At the r²SCAN+D4 level, P3O5F3 [P1] shows a theoretical density of 2.61 g/cc and a decomposition energy ΔE_d (compound minus competing phases) of 35 meV atom⁻¹. According to r2SCAN, Ba3Lu4O9 [R32] has a theoretical density of 7.99 g/cc, a decomposition energy ΔE_d (compound minus competing phases) of 9 meV atom⁻¹ and an E_coh per atom of 6.50 eV/atom.